compound	case	method	remark	log10 of the site-normalised net rate (s⁻¹) at 150 °C, parallel reactions not considered	log10 of the site-normalised net rate (s⁻¹) at 250 °C, parallel reactions not considered	log10 of the site-normalised net rate (s⁻¹) at 350 °C, parallel reactions not considered
amorphous HfO2 film surface with an areal OH density of 6.7/nm²	reaction O-H* + HfCl4 → O-HfCl3* + HCl at a full inhibitor layer of methanethiol (bound by MeSH + OH* → CH3S* + H2O; 3.3 per nm²), 1.19 nm² cell, gas at 10 Pa	transition-state theory on rev-vdW-DF2//r²SCAN+rVV10	not checked against measurements; one patch of a glass that a learned potential made; with estimated vibrations	4.2	4.1	4.0